Task: estimate the rev-vdW-DF2 result for I-precovered Rh(111) (2.5 I per nm²) with adsorbed Rh(CO)2 (A = 1.57 nm²) (remark: a ligand is bound by another atom than usual).
Answer: adsorbate net charge from Bader charge analysis -0.51 e, Δφ on adsorption 0.14 eV and highest harmonic wavenumber of the adsorbate 1762 cm^-1

Task: estimate the rev-vdW-DF2 result for adsorbed SiH4 on the silicon-terminated (111) surface of C54-phase TiSi2 already bearing 6.6 iodine adatoms per square nanometer (A = 1.36 nm²) (remark: the surface itself rearranges; an adsorbed state may be short-lived).
Answer: adsorbate net charge from Bader charge analysis -0.01 e, Δφ on adsorption -0.02 eV and highest harmonic wavenumber of the adsorbate 2181 cm^-1